DFT (PBEsol) gives monoclinic Ti6As2O [No. 12] an elastic-constant Debye temperature T_D of 510.5 K.